Calculated properties

When Hf3Si5 (space group P-62m) is calculated with r2SCAN, the density is 8.667 g/cm³, the mean distance to the nearest neighbour is 2.533 Å, the lattice constant a is 6.331 Å, the lattice constant c is 3.731 Å and the mean distance from the Hf site to its 10 nearest neighbours is 2.824 Å.
We ran r2SCAN on In₃AlBi₄ (space group R3m, no. 160) and found that its density is 6.784 g/cm³, its mean distance to the nearest neighbour is 2.859 Å, its lattice constant a is 4.710 Å, its lattice constant c is 46.16 Å and its mean distance from the Bi site to its 4 nearest neighbours is 2.885 Å.
When GaAl₂P₃ (space group Imm2, no. 44) is calculated with PBEsol, the density is 2.949 g/cm³, the mean distance to the nearest neighbour is 2.362 Å, the lattice constant a is 3.861 Å, the lattice constant b is 11.58 Å, the lattice constant c is 5.456 Å and the mean distance from the P site to its 4 nearest neighbours is 2.363 Å.
We ran r2SCAN on Ru3Pd3Ge2Si (space group Amm2) and found that its density is 10.16 g/cm³, its mean distance to the nearest neighbour is 2.419 Å, its lattice constant a is 3.779 Å, its lattice constant b is 11.36 Å, its lattice constant c is 6.060 Å and its mean distance from the Ru site to its first shell of neighbours is 2.723 Å.
When Ag2GaAlO4 (space group P-6m2) is calculated with r2SCAN, the density is 6.803 g/cm³, the mean distance to the nearest neighbour is 1.994 Å, the lattice constant a is 2.931 Å, the lattice constant c is 24.70 Å and the mean distance from the Ag site to its 2 nearest neighbours is 2.106 Å.
When CdHgZnSe₃ (space group Imm2, no. 44) is calculated with r2SCAN, the density is 6.333 g/cm³, the mean distance to the nearest neighbour is 2.565 Å, the lattice constant a is 4.213 Å, the lattice constant b is 4.220 Å, the lattice constant c is 18.15 Å and the mean distance from the Se site to its 4 nearest neighbours is 2.597 Å.
We ran r2SCAN on Mo₅NbRh₂ (space group P-4m2, no. 115) and found that its density is 10.42 g/cm³, its mean distance to the nearest neighbour is 2.554 Å, its lattice constant a is 4.978 Å, its lattice constant c is 5.008 Å and its mean distance from the Mo site to its 14 nearest neighbours is 2.899 Å.
When Ag₂In₂SeS₃ (space group Pm, no. 6) is calculated with r2SCAN, the density is 4.991 g/cm³, the mean distance to the nearest neighbour is 2.464 Å, the lattice constant a is 5.823 Å, the lattice constant b is 4.212 Å, the lattice constant c is 8.418 Å and the β of the conventional cell is 90.26 °.
When Sn3PbSSe2Te (space group Pmm2) is calculated with r2SCAN, the density is 6.347 g/cm³, the mean distance to the nearest neighbour is 2.900 Å, the lattice constant a is 4.284 Å, the lattice constant b is 6.140 Å, the lattice constant c is 8.763 Å and the mean distance from Pb to its 6 nearest neighbours is 3.095 Å.
We ran r2SCAN on Na2LuScSeS3 (space group Pm) and found that its density is 4.245 g/cm³, its mean distance to the nearest neighbour is 2.699 Å, its lattice constant a is 6.694 Å, its lattice constant b is 3.865 Å, its lattice constant c is 7.039 Å and its β of the conventional cell is 108.7 °.
We ran PBEsol on MnMo3Co4 (space group I4/mmm) and found that its density is 10.03 g/cm³, its mean distance to the nearest neighbour is 2.567 Å, its lattice constant a is 5.142 Å, its lattice constant c is 7.246 Å, its mean distance from Mo to its 12 nearest neighbours is 2.568 Å and its mean distance from Mn to its 12 nearest neighbours is 2.568 Å.
When TaSe₂H (space group R3m, no. 160) is calculated with HSE06+D3, the density is 8.362 g/cm³, the mean distance to the nearest neighbour is 2.291 Å, the lattice constant a is 3.399 Å, the lattice constant c is 20.24 Å and the mean distance from the Se site to its 6 nearest neighbours is 2.621 Å.
When Ga₆N₂P₂SbAs (space group P1, no. 1) is calculated with r2SCAN, the density is 5.312 g/cm³, the mean distance to the nearest neighbour is 2.134 Å, the lattice constant a is 6.428 Å, the lattice constant b is 6.431 Å, the lattice constant c is 6.482 Å and the mean distance from the Ga site to its first shell of neighbours is 2.176 Å.
When CdTe (space group P42/mnm) is calculated with r2SCAN, the density is 5.368 g/cm³, the mean distance to the nearest neighbour is 2.817 Å, the lattice constant a is 7.976 Å, the lattice constant c is 4.669 Å and the mean distance from Cd to its 4 nearest neighbours is 2.846 Å. As measured, CdTe (zincblende, F-43m) has a density of 5.87 g/cm³.
We ran r2SCAN on TiZn2Sb (space group P4/mmm) and found that its density is 7.314 g/cm³, its mean distance to the nearest neighbour is 2.866 Å, its lattice constant a is 4.054 Å, its lattice constant c is 4.150 Å and its mean distance from the Zn site to its 12 nearest neighbours is 2.889 Å.
We ran r2SCAN on BP (space group P-6m2, no. 187) and found that its density is 3.341 g/cm³, its mean distance to the nearest neighbour is 2.183 Å, its lattice constant a is 3.031 Å, its lattice constant c is 2.610 Å and its shortest distance from B to another atom is 2.183 Å. In the lab, BP (cubic, F-43m) shows a density of 2.97 g/cm³.
When BaFeO₃ (space group Pm-3m, no. 221) (-2.25% (001) biaxial strain) is calculated with PBEsol, the density is 7.012 g/cm³, the mean distance to the nearest neighbour is 2.072 Å, the shortest distance from O to its first shell of neighbours is 1.899 Å, the longest distance from O to its first shell of neighbours is 1.981 Å and the strain normal to the (001) plane is 1.976 %. Experimentally, unstrained BaFeO3 (perovskite type) has a density of 6.303 g/cm³ (X-ray cell volume).
When CuAgCdSnSe₄ (space group I-4, no. 82) is calculated with r2SCAN, the density is 5.692 g/cm³, the mean distance to the nearest neighbour is 2.492 Å, the lattice constant a is 5.984 Å, the lattice constant c is 11.71 Å and the mean distance from the Cd site to its 4 nearest neighbours is 2.677 Å.
When BaInSiH (space group P3m1, no. 156) is calculated with HSE06, the density is 5.017 g/cm³, the mean distance to the nearest neighbour is 2.304 Å, the lattice constant a is 4.492 Å, the lattice constant c is 5.328 Å and the mean distance from the Si site to its 3 nearest neighbours is 2.649 Å.
We ran rVV10 on MnFeSe₂ (space group P-4m2, no. 115) (remark: doubtful: the run may have ended in a false, metastable or unconverged electronic or spin state) and found that its density is 5.913 g/cm³, its mean distance to the nearest neighbour is 2.413 Å, its lattice constant a is 3.583 Å, its lattice constant c is 5.879 Å and its mean distance from the Se site to its 4 nearest neighbours is 2.413 Å.
When Ac4N2Se3 (space group C2/m) is calculated with PBEsol, the density is 7.908 g/cm³, the mean distance to the nearest neighbour is 2.602 Å, the lattice constant a is 14.11 Å, the lattice constant b is 4.247 Å, the lattice constant c is 9.937 Å and the β of the conventional cell is 124.2 °.
When LuSbO₄ (space group P2/c, no. 13) is calculated with PBEsol, the density is 8.103 g/cm³, the mean distance to the nearest neighbour is 2.006 Å, the lattice constant a is 5.037 Å, the lattice constant b is 5.590 Å, the lattice constant c is 5.276 Å and the β of the conventional cell is 95.56 °.
When TiHfCr₄ (space group F-43m, no. 216) is calculated with r2SCAN, the density is 8.621 g/cm³, the mean distance to the nearest neighbour is 2.593 Å, the lattice constant a is 6.943 Å and the mean distance from the Hf site to its 16 nearest neighbours is 2.911 Å.
We ran PBEsol on TiIr (space group Pmma, no. 51) and found that its density is 13.57 g/cm³, its mean distance to the nearest neighbour is 2.653 Å, its lattice constant a is 4.410 Å, its lattice constant b is 2.881 Å, its lattice constant c is 4.623 Å and its mean distance from the Ir site to its 12 nearest neighbours is 2.761 Å.